crystal; space group; system; functional; remark; result; measured
Ba2CrNbO6; Fm-3m; -; r²SCAN+rVV10; not the ground state; largest local spin magnetic moment μ_spin 2.521 μ_B; -
cubic indium monoarsenide; F-43m; -; HSE06 hybrid DFT; -; "calculated width of the largest electronic gap close to E_F 0.477 eV; calculated E_LUMO − E_HOMO 0.477 eV"; band gap 0.35 eV (zincblende, 300 K)
Pt9YZr2; P4/mmm; W substitutional on Zr (WZr), substituted fraction x = 1/4; r2SCAN meta-GGA; -; "a 4.030 Å; c 12.13 Å; ⟨d_NN⟩ (dopant site, 12-fold coordination) 2.794 Å; relative change in volume per atom -0.847 %"; -
BaAu3Si; I4mm; neutral Au vacancy (9-fold site), 25-atom cell, from the pure elements; HSE06 hybrid DFT; doubtful: it includes the strain energy of another functional's geometry; energy of formation 0.60 eV; -